Crystal, Case, Functional, Remark, Energy of the crystal that it was cut from relative to the bulk monoclinic (P21/c) phase [meV per cation]
a free-standing (011) film of 8 cation layers cut from polar orthorhombic (Pca21) Hf0.5Zr0.5O2, "polar axis c, Hf and Zr in alternate planes, with 2 × (F⁻ added on the positive face and O replaced by F on the negative face) per 37 Å² cell", LDA on r2SCAN+rVV10 geometries, not checked against measurements, 43.3